Calculations on a C atom (in C10H25HfN2O; bonded to 3 H and C; one of 5 alike) of the adsorbed product of the step O-Hf(NEtMe)3* + tBuOH → O-Hf(NEtMe)2(OtBu)* + HNEtMe (earlier: Hf(NEtMe)4 binds at O-H and loses NEtMe as HNEtMe) on α-cristobalite SiO2(101) slab with single (Q3) silanols at a coverage of 4.9 nm⁻² (adsorbed at an areal density of 0.61/nm²) with r2SCAN ΔSCF on r2SCAN+rVV10 geometries (remark: not checked against measurements; the product may have lower forms) yield a core-level C 1s binding-energy shift (relative to C bonded to 3 H and C in gaseous tBuOH) of -0.55 eV and an initial-state part of the C 1s shift (relative to C bonded to 3 H and C in gaseous tBuOH) of 0.26 eV.